First-principles data

formula & space group & case & theory & result \\
\hline
NiV2O6 & C2/m & (001) surface & r²SCAN+U+rVV10 & surface energy γ 0.8 J/m2 \\
BaAl2O4 (barium monoaluminate) & No. 166 & - & r2SCAN meta-GGA & magnetization M 0.0 μB/atom \\
Ta4Ru5Rh & No. 12 & - & r2SCAN meta-GGA & formation energy -0.4 eV per atom \\
hexagonal perovskite barium nickelate & - & - & a learned potential, on slabs that it relaxed and DFT didn't & Wulff-averaged surface energy from slabs optimized by a machine learning interatomic potential without DFT relaxation 1.04 J/m2; area fraction of the dominant facet family in the Wulff shape (MLIP-relaxed slabs, no DFT relaxation) 66 %; equilibrium morphology flatness from MLFF-optimised slabs without DFT re-optimisation 1; elongation of the Wulff construction from slabs optimized with a machine learning interatomic potential but not with DFT 2.09; sphericity of the equilibrium crystal shape from slabs relaxed with a machine-learning potential rather than DFT 0.88 \\